Simulation summary

Formula	Space group	Functional	Screening parameter μ [Å⁻¹]
tetragonal ZnAl2Se4	I-4, tetragonal	a fit to the RPA's screening (on r2SCAN's bands)	1.21
hexagonal Ga2SeS	P63mc, hexagonal	a fit to the RPA's screening (on r2SCAN's bands)	1.22
Tl2BiF5	P21/m	a fit to the RPA's screening (on r2SCAN's bands)	1.25
orthorhombic BaZnOS	Cmcm, orthorhombic	a fit to the RPA's screening (on r2SCAN's bands)	1.32
BaMgAsH	P3m1	a fit to the RPA's screening (on r2SCAN's bands)	1.17
monoclinic Al3BN4	Pm, monoclinic	a fit to the RPA's screening (on r2SCAN's bands)	1.43
orthorhombic Ca2Si	-	a fit to the RPA's screening (on r2SCAN's bands)	1.16
chalcopyrite BeGeP2	-	a fit to the RPA's screening (on r2SCAN's bands)	1.27
monoclinic MgBe3SiC3	P21/m, monoclinic	a fit to the RPA's screening (on r2SCAN's bands)	1.42
hexagonal KZnP	P63/mmc, hexagonal	a fit to the RPA's screening (on r2SCAN's bands)	1.18
chalcopyrite AgAlTe2	-	a fit to the RPA's screening (on r2SCAN's bands)	1.17
trigonal CaZn2N2	P-3m1, trigonal	a fit to the RPA's screening (on r2SCAN's bands)	1.41
B3 MgS	-	a fit to the RPA's screening (on r2SCAN's bands)	1.19
orthorhombic BaBe2(BO3)2	Fddd, orthorhombic	a fit to the RPA's screening (on r2SCAN's bands)	1.43
rhombohedral LiBaCl3	R-3c, rhombohedral	a fit to the RPA's screening (on r2SCAN's bands)	1.31
cubic BaSiF6	F-43m, cubic	a fit to the RPA's screening (on r2SCAN's bands)	1.43
orthorhombic CsCaCl3	Cmcm, orthorhombic	a fit to the RPA's screening (on r2SCAN's bands)	1.28
tetragonal CsZn4P3	P4/mmm, tetragonal	a fit to the RPA's screening (on r2SCAN's bands)	1.25
monoclinic Ag2GeS3	Cc, monoclinic	a fit to the RPA's screening (on r2SCAN's bands)	1.27
monoclinic KSeH	P21/m, monoclinic	a fit to the RPA's screening (on r2SCAN's bands)	1.17
tetragonal LiAgI2	I41/amd, tetragonal	a fit to the RPA's screening (on r2SCAN's bands)	1.20
rhombohedral CsGeI3	R3m, rhombohedral	a fit to the RPA's screening (on r2SCAN's bands)	1.07
ZnAl2S4	Fd-3m	a fit to the RPA's screening (on r2SCAN's bands)	1.30
orthorhombic In2Te2Se	Imm2, orthorhombic	a fit to the RPA's screening (on r2SCAN's bands)	1.13
monoclinic Ba4MgHgP4	Cm, monoclinic	a fit to the RPA's screening (on r2SCAN's bands)	1.18
Zn2SiS4	I-42m	a fit to the RPA's screening (on r2SCAN's bands)	1.27
defect chalcopyrite CdGa2S4	I-4	a fit to the RPA's screening (on r2SCAN's bands)	1.24
monoclinic Al3PSe3	Cc, monoclinic	a fit to the RPA's screening (on r2SCAN's bands)	1.19
ordered chalcopyrite ZnSnP2	-	a fit to the RPA's screening (on r2SCAN's bands)	1.22
monoclinic Na2GeP2Se6	C2/m, monoclinic	a fit to the RPA's screening (on r2SCAN's bands)	1.15
monoclinic Na2In2GeSe6	Cc, monoclinic	a fit to the RPA's screening (on r2SCAN's bands)	1.13
orthorhombic Sn2SbSe2I3	Cmc21, orthorhombic	a fit to the RPA's screening (on r2SCAN's bands)	1.16